| formula | space group | system | theory | remark | result |
|---|---|---|---|---|---|
| BaLaAu2Sn2 | P-3m1 | (11-20) facet, 9.6 Å thin film | r2SCAN+SOC | - | density of states within about 0.2 eV of the Fermi level 0.419 states/eV per atom |
| Ag3CuAl2 | - | (110) thin film, ~9 Å thick, indexed on the ordered crystal's axes, outermost Ag replaced by Pt | vdW-DF2 | doubtful | density of states within about 0.2 eV of the Fermi level 0.266 states/eV per atom |
| Nb10Mo | C2/m | (001) facet, 6.2 Å thin film | r2SCAN+SOC | - | density of states within about 0.2 eV of the Fermi level 1.078 states/eV per atom |
| Ge5Si3C2 | Imm2 | (100) facet, 3.6 Å thin film | GGA-PBEsol | - | density of states within about 0.2 eV of the Fermi level 0.194 states/eV per atom |
| Ta6V7 | R-3m | (10-11) facet, 12.8 Å thin film | HSEsol | - | density of states within about 0.2 eV of the Fermi level 0.665 states/eV per atom |
| ReO3 | P6/mmm | - | DFT-LDA | - | density of states within about 0.2 eV of the Fermi level 0.196 states/eV per atom; mean Fermi velocity 7.478 10⁵ m/s |
| PtSnV2Se8 | C2/m | 2D slab, 2L | rVV10 | doubtful: the cells may differ in a second way, such as a distortion that only some of them made, so their differences needn't come from the stated change | density of states within about 0.2 eV of the Fermi level 0.393 states/eV per atom; spin polarisation near the Fermi level 84.54 %; largest spin moment on one atom 1.076 μB |
| PtIn4 | P4/nbm | (101) facet, 8.5 Å thin film | HSE | - | density of states within about 0.2 eV of the Fermi level 0.354 states/eV per atom |
| InAu2SbBi2 | R3m | - | BLYP | - | density of states within about 0.2 eV of the Fermi level 0.475 states/eV per atom |
| TaRuCu2 | I4/mmm | - | HSE | - | density of states within about 0.2 eV of the Fermi level 0.312 states/eV per atom; mean Fermi velocity 5.722 10⁵ m/s |
| Nb5AlSn2 | I4/mcm | (101) facet, 6.9 Å thin film | HISS | - | density of states within about 0.2 eV of the Fermi level 0.532 states/eV per atom |
| GaSnBi | I4mm | (100) facet, 12.0 Å thin film | HSE | - | density of states within about 0.2 eV of the Fermi level 0.409 states/eV per atom |
| CrAl3 | - | (0001) thin film, t ≈ 9 Å, outermost Al atoms replaced with In | GGA-PBEsol | - | density of states within about 0.2 eV of the Fermi level 0.619 states/eV per atom; spin polarisation near the Fermi level 19.10 %; largest spin moment on one atom 2.386 μB |
| MgRu2Ge2 | I4/mmm | - | HSE | - | density of states within about 0.2 eV of the Fermi level 0.129 states/eV per atom |
| HfPdCu | P4/mmm | (110) facet, 7.1 Å thin film | r²SCAN | - | density of states within about 0.2 eV of the Fermi level 0.610 states/eV per atom |
| BaMnPF | P4/nmm | (100) facet, 7.9 Å thin film | HSE | - | density of states within about 0.2 eV of the Fermi level 0.212 states/eV per atom; spin polarisation near the Fermi level 21.58 %; largest spin moment on one atom 4.133 μB |
| VSn2S6 | R-3 | - | rVV10 | - | density of states within about 0.2 eV of the Fermi level 0.466 states/eV per atom; shear modulus (Hill average) 20.49 GPa; Young's modulus (Hill average) 52.68 GPa; elastic constant C11 117.5 GPa; elastic constant C12 34.87 GPa; elastic constant C13 23.63 GPa |
| NiAgF2 | R-3m | (11-20) facet, 5.8 Å thin film | GGA-PBEsol | doubtful | density of states within about 0.2 eV of the Fermi level 0.517 states/eV per atom; spin polarisation near the Fermi level -63.58 % |
| Ba2Ca3Ag2 | C2/m | (110) surface, 4.2 Å film | r2SCAN+SOC | - | density of states within about 0.2 eV of the Fermi level 0.968 states/eV per atom |
| YScCu | P4/nmm | (101) facet, 11.1 Å thin film | r2SCAN+SOC | - | density of states within about 0.2 eV of the Fermi level 1.048 states/eV per atom |
| TaMoSe4 | Pmma | sheet, 1 layer | r2SCAN+rVV10+SOC | - | density of states within about 0.2 eV of the Fermi level 0.505 states/eV per atom |
| Ba2PtAl | R3m | (11-20) facet, 4.4 Å thin film | r²SCAN | doubtful | density of states within about 0.2 eV of the Fermi level 0.522 states/eV per atom |
| SrMnNiGe2 | I-4m2 | (100) surface, 4.1 Å film | GGA-PBEsol | - | density of states within about 0.2 eV of the Fermi level 0.680 states/eV per atom; spin polarisation near the Fermi level 4.21 %; largest spin moment on one atom 3.470 μB |
| Ba2Ir3O8 | C2/m | (110) facet, 5.6 Å thin film | SG4 | - | density of states within about 0.2 eV of the Fermi level 0.514 states/eV per atom |